Computed values

## single-atom Fe on monolayer h-BN
r²SCAN+rVV10 results
shortest distance to an B atom at the transition state of the lowest-barrier hop: 2.35 Å
height above the topmost atom of the clean surface at the saddle point of the lowest-barrier hop: 1.91 Å
net atomic charge from Bader analysis at the saddle of the easiest hop: 0.22 e
abs(μ_spin) on the adatom (Hirshfeld, easiest-hop saddle): 3.86 μ_B